When a C atom (in C7H6O; bonded to H and 2 C; one of 5 alike) of reacted benzaldehyde (inserted into a surface Si-O bond) on surface of dried amorphous SiO₂, with exposed Si atoms under strain and 1.4 free OH per square nanometre (adsorbed at an areal density of 0.69/nm²) is calculated with HSE06 ΔSCF on r²SCAN+rVV10 geometries (remark: not checked against measurements; one small patch, and a learned potential made the glass; the surface is metastable, as it has a lower form; other products may be lower), the core-level C 1s binding-energy shift (relative to C bonded to H and 2 C in gaseous benzaldehyde, a mean over 5 such atoms) is -0.97 eV.
When a C atom (in C12H29N3Ta; bonded to N and 3 C) of the adsorbed product of the step O-H* + Ta(NtBu)(NEt2)3 → O-Ta(NtBu)(NEt2)2* + HNEt2 on hydroxylated monoclinic HfO₂(-111) surface (2.3 terminal OH/nm², 2.3 bridging OH/nm²) (adsorbed at an areal density of 0.76/nm²) is calculated with PBEsol ΔSCF on r²SCAN+rVV10 geometries (remark: not checked against measurements; the product may have lower forms), the core-level C 1s binding-energy shift (relative to C bonded to N and 3 C in gaseous Ta(NtBu)(NEt2)3) is -0.20 eV.
When a C atom (bonded to H, O and C, and to O of the surface) of intact adsorbed butanal on hydroxylated m-ZrO₂(-111) slab with 4.5 bridge-bonded OH per nm² of surface (adsorbed at an areal density of 0.75/nm²) is calculated with HSE06 ΔSCF on r²SCAN+rVV10 geometries (remark: not checked against measurements; a bond of the surface opens), the core-level C 1s binding-energy shift (relative to C bonded to H, O and C in gaseous butanal) is -1.34 eV.
We ran HSE06 ΔSCF on r²SCAN+rVV10 geometries on a C atom (in C2H5O; bonded to 3 H and C) of reacted Si(OEt)4 (split into C6H15FO3Si (with F from the slab, with no bond to the surface) and C2H5O (on Si)) on Si(100)-(2×1) with the dangling bond of every dimer atom saturated by one F (adsorbed at an areal density of 0.85/nm²) (remark: not checked against measurements; other products may be lower) and found that its core-level C 1s binding-energy shift relative to C bonded to 3 H and C in gaseous Si(OEt)4 is -0.35 eV.
When a C atom (in C12H21O2Ti; bonded to 3 H and C; one of 5 alike) of the adsorbed product of the step O-H* + Ti(C5Me5)(OMe)3 → O-Ti(C5Me5)(OMe)2* + MeOH on hydroxylated anatase TiO2(001), with 4.7 terminal OH per nm² (coverage 0.78 per nm²) is calculated with HSE06 ΔSCF on r²SCAN+rVV10 geometries (remark: not checked against measurements; the real surface's full reconstruction is left out; the product may have lower forms), the core-level C 1s binding-energy shift (relative to C bonded to 3 H and C in gaseous Ti(C5Me5)(OMe)3) is 0.20 eV.
We ran RPBE ΔSCF on r²SCAN+rVV10 geometries on a C atom (bonded to H and 2 C, and to Ru of the surface; C-C 1.44 to 1.45 Å, C-surface Ru 2.40 Å) of intact adsorbed CpH on (0001) face of ruthenium with 25% of its hcp hollows filled by oxygen in a 2×2 superstructure (adsorbed at an areal density of 0.99/nm²) (remark: not checked against measurements; a bond of the surface opens) and found that its core-level C 1s binding-energy shift (relative to C bonded to H and 2 C in gaseous CpH, 1.35 and 1.46 Å from its heavy neighbours, after adding the adsorbate-free surface's work function) is -0.92 eV.
When a C atom (in C2H5Zn; bonded to 2 H, C and Zn) of the adsorbed product of the step O-H* + ZnEt2 → O-ZnEt* + C2H6 on β-Si₃N₄(0001) slab terminated by 6.0 OH and 6.0 NH per square nanometer of surface (adsorbed at an areal density of 0.67/nm²) is calculated with HSE06 ΔSCF on r²SCAN+rVV10 geometries (remark: not checked against measurements; the surface is metastable, as it has a lower form; the product may have lower forms), the C 1s chemical shift relative to C bonded to 2 H, C and Zn in gas-phase Zn(C2H5)2 is 0.18 eV.
When a C atom (in a molecule with no bond to the surface; bonded to 2 H and 2 C; one of 2 alike) of intact adsorbed (benzene)(1,3-cyclohexadiene)ruthenium on surface-hydroxylated (0001) α-Al₂O₃ (areal density of bridging OH = 15.3 nm⁻²) (adsorbed at an areal density of 0.73/nm²) is calculated with r²SCAN ΔSCF on r²SCAN+rVV10 geometries (remark: not checked against measurements), the core-level C 1s binding-energy shift (relative to C bonded to 2 H and 2 C in gaseous Ru(C6H6)(chd)) is -0.71 eV, the initial-state part of the C 1s shift (relative to C bonded to 2 H and 2 C in gaseous Ru(C6H6)(chd)) is -0.15 eV and the final-state (screening) part of the C 1s shift (relative to C bonded to 2 H and 2 C in gaseous Ru(C6H6)(chd)) is -0.56 eV.